{"compound": "tetragonal BaLi₂SiTe₄", "space_group": "I4̄2m", "system": "(100)-oriented surface, slab thickness = 11.2 Å", "method": "DFT-r2SCAN", "calculated lowest direct bandgap [eV]": 1.578}
{"compound": "monoclinic InNiCoSb", "space_group": "P2₁", "system": "(100)-oriented surface, slab thickness = 14.6 Å", "method": "DFT-PBEsol", "density of electronic states g(E) within roughly 0.2 eV on either side of the Fermi level [states/eV per atom]": 0.687}